DFT results

[r2SCAN] Cl substituting for Ir at the Σ5 (310)[001] symmetric tilt grain boundary in CsCl-type IrAl, substituting for Ir 0.8 Å from the boundary plane, one solute atom per 0.85 nm² (remark: not checked against measurements): segregation energy relative to a substitutional site in bulk IrAl (negative = favorable segregation) = -2.03 eV